Compound, Symmetry, Method, Average volume per atom [Å³/atom]
silver aluminum antimonide Ag6AlSb, No. 25, DFT-PBEsol, 17